Crystal & Symmetry & System & Theory & Cutoff frequency for 50% of the phonon heat transport in 100 nm grains [cm^-1] & Cutoff frequency for 90% of the phonon heat transport in 100 nm grains [cm^-1] \\
\hline
monoclinic SiAs & - & evaluated at temperature T = 600 K & r²SCAN+rVV10 & 75 & 140 \\
Lu$_{4}$Zr$_{3}$O$_{12}$ & P1, #1 & evaluated at temperature T = 300 K & DFT-r2SCAN & 57 & 205 \\